Calculated properties

r2SCAN predicts that interstitial O in FeSi-type RuSi [P213] has a distance from the O atom to its nearest neighbour, Si (charge 0) of 1.72 Å.
r2SCAN predicts that O on Si's site in β-MoSi2 [P6222] (remark: this charge state isn't settled) has a distance from the O atom to its nearest neighbour, Si (charge -2) of 1.67 Å and a displacement of the O atom from the lattice site (charge -2) of 1.08 Å.
DD-RSH-CAM predicts that substitutional O on the C site in 3C-SiC (remark: this charge state isn't settled) has a distance from the O atom to its nearest neighbour, Si (charge +2) of 1.97 Å, a displacement of the O atom from the lattice site (charge +2) of 0.02 Å, a distance from the O atom to its nearest neighbour, Si (charge +1) of 1.98 Å, a displacement of the O atom from the lattice site (charge +1) of 0.01 Å, a distance from the O atom to its nearest neighbour, Si (charge 0) of 1.97 Å and a displacement of the O atom from the lattice site (charge 0) of 0.04 Å.